When an ordered monolayer of the alkyne C12H5F17 (R-C≡CH → RCC* + ½ H2, R = 1H,1H,2H,2H-perfluorodecyl) on bare Cu(111) substrate is calculated with r2SCAN+rVV10 on rev-vdW-DF2 geometries (remark: not checked against measurements; a small difference, which magnifies errors), the reaction energy per added molecule (on going from 2.60 to 3.04 per nm², negative if favourable) is -2.9 eV and the reaction energy per added molecule (on going from 3.04 to 3.64 per nm², negative if favourable) is -1.8 eV. When an inhibitor layer of CF3COOH (bound by CF3COOH + OH* → C2O2F3* + H2O) on SiOCH, modeled as methylated amorphous SiO2 with 2.8 Si-CH3 and 1.4 OH per nm² (1.45 nm² cell) is calculated with ωB97M-V//r2SCAN+rVV10 (remark: r2SCAN+rVV10 missed its lab check on layers' densities and losses; another form might fill its gaps; one patch of a glass that a learned potential made; the slab may have a lower form; this layer may not form), the reaction energy per added molecule (from 0 to 0.7 per nm²) is -0.07 eV and the reaction energy per added molecule (from 0.7 to 1.4 per nm²) is 0.81 eV. When an ordered monolayer of the amine C18H39N (R-NH2 → RNH2*, R = octadecyl) on clean TiN(100) surface is calculated with BEEF-vdW on rev-vdW-DF2 geometries (remark: not checked against measurements; a small difference, which magnifies errors), the reaction energy per added molecule (on going from 3.20 to 3.74 per nm², negative if favourable) is -1.4 eV and the reaction energy per added molecule (on going from 3.74 to 4.48 per nm², negative if favourable) is -2.2 eV.